[DFT (r2SCAN)] IrNiIn4 (P4/mmm): volume = 20.5 Å³ per atom
[OFR2] RuIr3 (Pm-3m): volume = 13.9 Å³ per atom
[DFT (r2SCAN)] TiMo2Al (Ama2, No. 40): volume = 15.4 Å³ per atom
[SG4] La4In4SeS (C2/m, No. 12): volume = 27.3 Å³ per atom